crystal, case, functional, remark, "E_seg at the most favorable segregation site, relative to a substitutional site in bulk Ir (negative if bound) [eV]"
Si at the fcc Ir Σ9 (114)[1-10] symmetric tilt GB, areal solute density 1/1.25 nm⁻², DFT-r2SCAN, this method missed its lab check, -0.89